Simulation summary

Compound & Space group & System & Theory & Remark & Result \\
\hline
HfO2 & Pca21 & interstitial Mn & HSE06 & this charge state isn't settled & minimum Mn–O interatomic distance in charge state +5 1.84 Å; minimum Mn–O interatomic distance in charge state +4 1.84 Å; minimum Mn–O interatomic distance in charge state +3 1.83 Å; minimum Mn–O interatomic distance in charge state +2 1.94 Å; minimum Mn–O interatomic distance in charge state +1 1.91 Å; minimum Mn–O interatomic distance in charge state 0 1.91 Å \\
tetragonal BaTiO3 & P4mm & Mn on Ti's site & DD-RSH-CAM & the perfect host is probably unstable at 0 K & minimum Mn–O interatomic distance in charge state -2 2.14 Å; off-center displacement of Mn (charge state -2) 0.06 Å; minimum Mn–O interatomic distance in charge state -3 2.15 Å; off-center displacement of Mn (charge state -3) 0.06 Å \\